Calculations on gaseous Zn(allyl)2⁻ (doublet, anion of: bis(allyl)zinc) with ωB97X-D3(BJ) yield a net atomic charge of zinc in the Hirshfeld scheme of 0.03 e, a Hirshfeld charge on each allyl ligand of -0.51 e, a Hirshfeld spin population ρ_spin(Zn) of 0.70 and a Hirshfeld spin population on each allyl ligand of 0.15.